wurtz-stannite GaCd2AgSe4 / TM (remark: doubtful: it includes the strain energy of another functional's geometry) / energy of formation -0.44 eV per atom
TiZr2Te6 [C2/m], ultrathin sheet, 1 layer / HSE06+D3(BJ) (remark: doubtful: it includes the strain energy of another functional's geometry) / energy of formation -0.74 eV per atom